Calculated properties

## Ag3Al5 (P4mm, no. 99), Cd incorporated on the Al sublattice (site 5 of 5), 1 out of 20
PBEsol results
near-Fermi-level density of states (DOS, window half-width ≈ 0.4 eV): 0.287 states/eV per atom